Computed values

Q: What does DFT (r2SCAN) give for vacancy-mediated zinc diffusion in Zr (zirconium) in P6₃/mmc, #194 (substitutional on the Zr site, paired with V_Zr)?
A: The magnetic moment of Zn at the transition state is 0 Bohr magnetons, the relaxation volume at the saddle point is -15.7 Å3 and the minimum Zn-Zr distance at the transition state is 2.76 Å.